| Formula | Symmetry | Method | Onset of direct absorption at 1 per μm [eV] | Computed onset above band gap [eV] | Onset of direct absorption at 10 per μm [eV] | Direct absorption at 589 nm [per μm] | Efficiency of an ideal solar cell 0.5 μm thick by direct absorption [%] |
|---|---|---|---|---|---|---|---|
| C18H18Br2O10 | P-1 | r²SCAN+rVV10 shifted to the HSE06 gap | 3.91 | 0.19 | 3.99 | 0.00 | 0.1 |
| Hg<sub>3</sub>MnO<sub>2</sub>F<sub>6</sub> | #164 | r²SCAN+U+rVV10 shifted to the HSE06 gap | 4.04 | 0.25 | 4.21 | 0.00 | 0.0 |